crystal	system	functional	distance from the carbon atom to its nearest tantalum neighbor [Å]
C in place of one Ta atom 3.3 Å below the N-terminated ε-TaN(10-11) surface	C relaxes off the site	rev-vdW-DF2	1.96